DFT results

Q: What does PBE give for trigonal InCuTl2Cl6 (space group P-3m1)?
A: The atomic volume is 28.3 Å3/atom.

Experimentally, Bi2O3 (β, tetragonal, P-421c) at ambient pressure has a band gap of 2.58 eV.
Q: What does PBE0@PBE give for Bi2O3 (space group P-3m1) (at 1.5 GPa)?
A: The theoretical minimum direct band gap is 3.118 eV.

Task: estimate the PBEsol result for trigonal Ga2BSbAs2 (space group P3m1).
Answer: lowest q = 0 optical phonon frequency ν_opt (minus sign if imaginary) 54.03 cm-1

Task: estimate the PBE result for trigonal GaIn2As3 (space group P3m1) (remark: without LO-TO splitting).
Answer: highest optical phonon frequency at Γ 260 cm-1

Task: estimate the r2SCAN result for monoclinic Ta2ZrC3 (space group P21/m) (uniaxial strain ∥ [001]: -1%).
Answer: maximum first-shell bond length around tantalum 2.264 Å and mean transverse normal strain 0.246 %

Task: estimate the LDA result for InB4P5 (space group R3m).
Answer: atomic volume 13.6 Å3/atom

Q: What does r2SCAN give for trigonal Ga3NP2 (space group P3m1)?
A: The atomic volume is 17.2 Å3/atom.

Task: estimate the PET-OMat-S (machine-learned potential) result for tetragonal WTeO6 (space group P4/mmm).
Answer: VRH shear modulus G 131.2 GPa, E_VRH 317.3 GPa, C11 562.1 GPa, C12 -4.70 GPa, C13 -2.36 GPa and C33 533.2 GPa

Task: estimate the PBEsol result for orthorhombic NbZrHf2O8 (space group Pmm2) (uniaxial strain ∥ [100]: +2%) (remark: doubtful).
Answer: D(E) averaged from about 0.4 eV below to about 0.4 eV above EF 0.255 states/eV per atom

Q: What does revPBE give for trigonal GaBP2 (space group P3m1)?
A: The E_form is -0.11 eV atom⁻¹.

Task: estimate the PW91 result for Sr2ZrHfO6 (space group P4mm) (remark: doubtful).
Answer: orientationally averaged effective hole mass (harmonic average) 1.367 m0

Task: estimate the PBE+D3 result for monoclinic InCuAg (space group Cm).
Answer: D(E) averaged from about 0.4 eV below to about 0.4 eV above EF 0.227 states/eV per atom

Q: What does PET-OMat-S (machine-learned potential) give for tetragonal Co9NbTaTi (space group P4mm)?
A: The atomic volume is 11.8 Å3/atom.

Task: estimate the r2SCAN result for monoclinic AlMn2F9 (space group C2/c).
Answer: largest on-site spin moment 3.810 μB

Q: What does LDA give for rhombohedral Ir3La (space group R-3m) (at 4 GPa)?
A: The atomic volume is 17.6 Å3/atom.

Task: estimate the r2SCAN result for tetragonal Sn2Pb3Se2Te3 (space group I4mm) (at 2 GPa).
Answer: atomic volume 30.5 Å3/atom